compound	system	method	remark	¹¹⁹Sn isotropic hyperfine parameter [MHz]	anisotropic ¹¹⁹Sn hyperfine coupling constant b (A∥ = a + 2b) [MHz]
rutile tin dioxide	Sc_Sn center, charge +1, spin 1, about C2v symmetry, nucleus: Sn with 6 O at 2.04 to 2.07 Å, 4.73 Å from the atom with the most spin, mean of 2 alike	r2SCAN on HSE06 geometries	the isotropic part lacks core polarization	9.62	0.12